{"compound": "tetragonal TbB4", "space_group": "P4/mbm", "method": "r2SCAN meta-GGA", "C_abs/V of a small sphere in water (400–700 nm) [μm²/μm³]": 20, "C_abs/V of a small sphere in water (700–1350 nm) [μm²/μm³]": 8.5}
{"compound": "triclinic NaCdSe", "space_group": "P-1", "method": "r²SCAN+rVV10 shifted to the HSE06 gap", "n(589 nm) at 45° from the a axis": 2.79, "refractive index (589 nm, 34° from c)": 2.89, "refractive index at 589 nm in a direction 29° from the b axis": 3.36}
{"compound": "cubic MoFe5", "space_group": "F-43m", "method": "r2SCAN meta-GGA", "remark": "metallic, and in good metals electrons carry most of the heat", "bulk-to-shear modulus ratio": 1.74, "longitudinal elastic wave velocity (vl) [km/s]": 5.70, "shear wave velocity [km/s]": 3.25, "mean sound velocity vm [km/s]": 3.61, "Debye temp. [K]": 464, "lower limit of lattice thermal conductivity [W/(m K)]": 1.3}
{"compound": "monoclinic Cr3Se3S", "space_group": "Cm", "method": "r2SCAN meta-GGA", "N_3d(EF) of Cr in states/(eV·Cr atom)": 0.36, "N_4p(EF) of Se in states/(eV·Se atom)": 0.14, "N_3p(EF) of S in states/(eV·S atom)": 0.14}